DFT results

Q: What does r²SCAN give for Ti$_{5}$MoPt$_{4}$ in P4/mmm, no. 123?
A: The average Bader volume per Ti atom is 9.8 Å^3, the average Bader volume per Mo atom is 20.5 Å^3 and the average Bader volume per Pt atom is 21.9 Å^3.

Q: What does r²SCAN give for Y$_{2}$CuSn in Amm2, no. 38?
A: The V$_{zz}$ at the Cu nucleus is 2.20 ×10²¹ V/m², the Cu quadrupolar asymmetry parameter η$_{Q}$ is 0.69, the magnitude of e²qQ/h at the Cu site is 11.7 MHz, the max. NQR freq. (Cu) is 6.31 MHz, the V$_{zz}$ at the Sn nucleus is -5.00 ×10²¹ V/m² and the Sn quadrupolar asymmetry parameter η$_{Q}$ is 0.37.

Q: What does r²SCAN give for Ag$_{3}$ScCl$_{6}$ in R$\bar{3}$, no. 148?
A: The calculated lowest direct bandgap is 3.13 eV.

Q: What does r²SCAN give for Sc$_{3}$Ta$_{2}$WC$_{6}$ in C2/m, no. 12 (remark: metallic, and in good metals electrons carry most of the heat)?
A: The B/G is 1.29, the longitudinal elastic wave velocity (v$_{l}$) is 7.54 km s⁻¹, the transverse sound velocity is 4.66 km s⁻¹, the Debye-averaged speed of sound is 5.14 km s⁻¹, the Debye temperature is 678 K and the minimum lattice thermal conductivity κ$_{min}$ is 1.8 W/mK.